First-principles data

According to GGA-PBEsol, Cd3SeTe2 (space group P-3m1) (under an applied pressure of 1.5 GPa) has a relative change in volume ΔV/V0 of -2.304 %.
According to GGA-PBEsol, NbO8Zr3 (space group R-3m) (under an applied pressure of 2.5 GPa) has a relative change in volume ΔV/V0 of -0.937 %.
At the GGA-PBEsol level, ordered Hf0.5Ti0.5O2 (space group R-3m) (under an applied pressure of 5 GPa) shows a relative change in volume ΔV/V0 of -1.782 %.
According to GGA-PBEsol, Co6TiSiGe5 (space group P6mm) (at 15 GPa) has a relative change in volume ΔV/V0 of -6.282 %.
At the rev-vdW-DF2 level, MgSSeSn (space group P-6m2) (under an applied pressure of 1.5 GPa) shows a relative change in volume ΔV/V0 of -6.869 %.
According to GGA-PBE, ordered In0.5Al0.5As0.5Sb0.5 (space group R3m) (under an applied pressure of 2 GPa) has a relative change in volume ΔV/V0 of -3.667 %.
According to PBE+D3(BJ), TiReSe4 (space group P-6m2) (at 1 GPa) has a relative change in volume ΔV/V0 of -2.009 %.
At the PBE+D3(BJ) level, ordered SnS0.5SeTe0.5 (space group P3m1) (under an applied pressure of 8 GPa) (remark: doubtful: the k-mesh, or the interpolation on it, may be too coarse) shows a relative change in volume ΔV/V0 of -14.37 %.
According to r²SCAN, Al2O6PbSr (space group P4/mmm) (under an applied pressure of 3 GPa) has a relative change in volume ΔV/V0 of -1.780 %.
According to rev-vdW-DF2, Mo2SeTe3 (space group P3m1) (at 4 GPa) has a relative change in volume ΔV/V0 of -7.224 %.
At the GGA-PBE level, HgN2Si (space group P3m1) (under an applied pressure of 2.5 GPa) shows a relative change in volume ΔV/V0 of -1.766 %.
According to r²SCAN, LaO6SbSc2 (space group R32) (under an applied pressure of 8 GPa) has a relative change in volume ΔV/V0 of -4.566 %.
At the r²SCAN level, Ti2Si3C5 (space group P3m1) (at 4 GPa) shows a relative change in volume ΔV/V0 of -1.940 %.
According to r²SCAN, Ag2I3 (space group R-3c) (under an applied pressure of 3 GPa) has a relative change in volume ΔV/V0 of -7.425 %.
According to GGA-PBEsol, O4TiV (space group I-4m2) (under an applied pressure of 4 GPa) has a relative change in volume ΔV/V0 of -2.463 %.
At the GGA-PBEsol level, AlBIn4N6 (space group P3m1) (under an applied pressure of 8 GPa) shows a relative change in volume ΔV/V0 of -4.704 %.
According to GGA-PBEsol, AuBi3 (space group P4/mmm) (under an applied pressure of 2 GPa) has a relative change in volume ΔV/V0 of -3.245 %.
At the DFT-LDA level, SrNbO2Se (space group P4/mmm) (at 5 GPa) shows a relative change in volume ΔV/V0 of -3.546 %.
At the GGA-PBE level, Fe4NbSc (space group P-6m2) (under an applied pressure of 2.5 GPa) shows a relative change in volume ΔV/V0 of -1.610 %.
According to GGA-PBE, Ca2BiTaO6 (space group I4/m) (at 2.5 GPa) has a relative change in volume ΔV/V0 of -1.874 %.
According to r²SCAN, ordered AlP0.5Sb0.5 (space group R3m) (under an applied pressure of 8 GPa) has a relative change in volume ΔV/V0 of -9.165 %.
According to r²SCAN, anti-CdCl2-type Cs2O (under an applied pressure of 2 GPa) has a relative change in volume ΔV/V0 of -11.98 %.
At the GGA-PBEsol level, 4H-CSi (space group P63mc) (under an applied pressure of 6 GPa) shows a relative change in volume ΔV/V0 of -2.545 %.
At the GGA-PBE level, ordered In0.5Ga0.5As0.5Sb0.5 (space group R3m) (under an applied pressure of 6 GPa) shows a relative change in volume ΔV/V0 of -9.637 %.
At the GGA-PBEsol level, Zr2Ni (space group I4/mcm) (at 6 GPa) shows a relative change in volume ΔV/V0 of -4.199 %.
According to DFT-LDA, β-quartz GeO2 (under an applied pressure of 9 GPa) has a relative change in volume ΔV/V0 of -10.84 %.
At the GGA-PBEsol level, C2Ge5Pb (space group P3m1) (under an applied pressure of 8 GPa) shows a relative change in volume ΔV/V0 of -7.232 %.
At the DFT-LDA level, BiNaO6Ti2 (space group P4mm) (under an applied pressure of 8 GPa) shows a relative change in volume ΔV/V0 of -5.452 %.
At the r²SCAN level, D023 ZrAl3 (space group I4/mmm) (at 7.5 GPa) shows a relative change in volume ΔV/V0 of -5.855 %.
According to GGA-PBEsol, ordered Hf0.25Zr0.5Ti0.25O2 (space group P-42m) (under an applied pressure of 7.5 GPa) has a relative change in volume ΔV/V0 of -3.000 %.
At the GGA-PBEsol level, ordered InTe0.5S0.5 (space group R-3m) (under an applied pressure of 1 GPa) shows a relative change in volume ΔV/V0 of -1.675 %.
According to GGA-PBE, Ba3Bi3Mg2 (space group P-4m2) (under an applied pressure of 1.5 GPa) has a relative change in volume ΔV/V0 of -6.477 %.